With r2SCAN ΔSCF on r2SCAN+rVV10 geometries, we obtain for a surface In atom (bonded to H and 3 P; 0.1 Å below the adsorbate-free surface's top heavy atom) beside the adsorbed product of the step H2 → H* + H* (H2 dissociates at a bond to H) on bare (110) face of InP (θ = 0.68 nm⁻²) (remark: its lab check passed, but had no case like this; the product may have lower forms) a core-level In 3d5/2 binding-energy shift (relative to the substrate's own line) of -0.20 eV, an initial-state part of the In 3d5/2 shift (relative to the substrate's own line) of -0.49 eV and a final-state (screening) part of the In 3d5/2 shift (relative to the substrate's own line) of 0.29 eV.
Calculations on the Zn-H pair (Zn_Al–H_i) in alpha-alumina (space group R-3c) (most stable configuration of each charge state) with HSE06 (remark: not checked against measurements) yield a relaxation volume (charge +2, Fermi level at the valence band top) of 11.1 Å³ and a relaxation volume (charge +2, Fermi level at the conduction band bottom) of 27.6 Å³.
With r2SCAN ΔSCF, we obtain for a Ga atom (with a share of the trapped electrons; neighbours O at 1.89, 1.90 and 2.06 Å; nearest metal Ga at 2.43 Å; 1.8 Å from the defect) at an O vacancy (charge 0; the missing O was bonded to 3 Ga; nearest metals Ga at 1.3 Å, Ga at 1.8 Å, Ga at 2.9 Å, Zn at 3.4 Å and Ga at 3.5 Å) in a-GaZnO (Ga:Zn = 2:1) (remark: not checked against measurements; a learned potential made the glass; includes a lasting rearrangement of the glass) a core-level Ga 2p binding-energy shift (relative to its element's mean in the defect-free film) of -0.46 eV.
With HSE06 on r2SCAN geometries, we obtain for an O atom (bonded to 2 In and 1 Ga; 2.37 Å from the defect) at an O vacancy holding one H (charge +1; as H on metal; the missing O was bonded to 2 In and 2 Ga; nearest metals Ga at 1.6 Å, In at 2.2 Å, In at 2.3 Å, Ga at 2.6 Å and Ga at 3.6 Å) in a-InGaO (In:Ga = 1:1) (remark: such values missed their lab check; a learned potential made the glass) a quadrupole coupling C_Q of ¹⁷O of 5.03 MHz.
With optB88-vdW//rev-vdW-DF2, we obtain for decomposition of adsorbed Pt(CH3)2(CO)2 to adsorbed Pt(CH3)2(CO) and adsorbed CO on the Pt(111) surface (remark: the same calculation in rev-vdW-DF2 missed its lab check) an activation barrier from the adsorbed reactant of 0.11 eV and an energy of the transition state relative to the gas-phase reactant of -2.63 eV.
With RPA@PBEsol//r2SCAN+rVV10, we obtain for the reaction OH(surface) + HF(g) → F(surface) + H2O(g) on reconstructed hydroxylated tetragonal SrTiO3(001), SrO-terminated, with OH bridging two Sr and lattice OH, after replacing 5.0 OH per nm² by F (1.21 nm² surface cell) (remark: not checked against measurements) a mean reaction energy (from zero up to this coverage) of -0.65 eV.
With one-shot HSE06 on r2SCAN+rVV10 orbitals and geometries, we obtain for a free-standing HfO2 slab (parent phase: non-polar orthorhombic Pbcn, orientation: (111), cation layers: 5) (Miller indices referred to a 4.9 × 5.7 × 5.2 Å cell, 2 H2O adsorbed per 48 Å² surface cell on each side) (remark: the same calculation in r2SCAN+rVV10 missed its lab check; the bare film is only metastable; it may have no barrier to the lower form; only metastable) an energy change from the bare film (per H2O taken up, negative if favorable) of -1.665 eV.
With B3LYP-D4/C-PCM, we obtain for the second intermediate in the aqueous cleavage of the Si-H bond of SiF3-H by F⁻ with NH4⁺ (3 further explicit waters, etchant at 1 mol/L, its parts already together, associative path; at this point: adduct) a Si-H distance (bond to the leaving group) of 1.491 Å, a Si-O distance (new bond) of 1.986 Å and an angle between the new bond and the bond to the leaving group of 87 degrees.
Calculations on gaseous Y(SMe)3 (name: tris(methanethiolato)yttrium) with CCSD(T)//ωB97X-D3(BJ) (remark: not checked against measurements) yield a vertical ionization energy of 8.85 eV, an adiabatic ionization energy of 8.10 eV, a vertical electron affinity of 0.87 eV, an adiabatic electron affinity of 1.07 eV and an anion vertical detachment energy of 1.22 eV.
Calculations on an In atom (bonded to 5 O; 3.23 Å from the defect) at interstitial H (charge -1; as a hydroxyl; nearest metals In at 2.6 Å, In at 2.7 Å, Ga at 2.7 Å, In at 2.8 Å and In at 3.0 Å) in amorphous InGaZnO_x (In/Ga/Zn molar ratio 2/1/2) with LAK on r2SCAN geometries (remark: such values missed their lab check, which had only other elements; a learned potential made the glass; it may ionize in a larger cell; metals trap two of the electrons, and in HSE06 such forms are almost never as stable as charge +1; includes a lasting rearrangement of the glass) yield a quadrupole coupling C_Q of ¹¹⁵In of -206 MHz.
Calculations on an added F atom (bonded to 1 Si at 1.61 Å; 0.6 Å into the amorphous SiO2 from the interface) at a Si dangling bond (backed by three Si, a model of the Pb1 centre) with added F (charge 0; at the interface) in a stack of Si(001) with an overlayer of SiO2 with HSE06 ΔSCF (remark: atoms' shifts narrowly missed their lab check; one small model of the interface) yield a core-level F 1s binding energy (from the valence band maximum of Si, calibrated to one measured line) of 684.97 eV.
With HISS, we obtain for Zr-site Ir (IrZr) in monoclinic zirconia (space group P21/c) (total spin moment of 4 μB in the +3 charge state and 3 μB in the +2 charge state) (remark: the spin is unsure; such values missed their lab check) a vertical emission energy if radiative (electron capture at charge +3) of 4.01 eV.
With PBEsol, we obtain for the band of the symmetric C-H stretch of CH3 bonded to Si (2 modes per cell) at the reacting site after the step SiMe3* → SiMe2* + Me* (earlier: SiMe3(NMe2) dissociates at its bond to NMe2) on bare (111)-oriented Ir (cell area 1.0 nm²) (remark: the product may have lower forms) a mean length of the stretching bonds of 1.106 Å.
With HSE06, we obtain for the Be-Mn pair (BeGa–MnGa) in wurtzite gallium nitride (space group P63mc) (charge -1, spin 2, about Cs symmetry, nucleus: Ga with 4 N at 1.92 to 1.96 Å, 3.23 Å from the atom with the most spin, mean of 2 alike) (remark: the isotropic part lacks core polarization) an isotropic ⁶⁹Ga hyperfine coupling a of 9.04 MHz and an axial ⁶⁹Ga hyperfine coupling b (A∥ = a + 2b) of 0.66 MHz.
Calculations on the reaction PH2* + H* → PH* + H2(g) (elimination from an adsorbed fragment; the group's H leaves with the other site's H) at two bonded surface atoms (Ge-PH2 and Ge-H) on otherwise H-covered Ge(110) (1.36 nm² cell) with transition-state theory on r2SCAN+rVV10 (remark: not checked against measurements) yield a log10 of the rate constant of crossing the barrier in s⁻¹ (300 °C) of -3.4, a log10 of the rate constant of crossing the barrier in s⁻¹ (400 °C) of -0.8 and a log10 of the rate constant of crossing the barrier in s⁻¹ (500 °C) of 1.1.
With HSE06, we obtain for an O atom (bonded to 2 Si at 1.61 Å with an angle of 164°; 2.0 Å from the defect's centre; 4.1 Å into the amorphous SiO2 from the interface) at an O vacancy (charge 0; 4.4 Å into the amorphous SiO2 from the interface) in a stack of SiO2 on 4H-SiC(11-20) (remark: one small model of the interface) an intrinsic-atomic-orbital (IAO) charge of O (ground state) of -0.93 e.